Calculated properties

RbScO2 (I-42d), (110) surface, 10.5 Å film; HISS; calculated band gap 4.59 eV
Ba<sub>4</sub>SiGe<sub>7</sub> (R3, rhombohedral); sX-LDA; calculated band gap 0.16 eV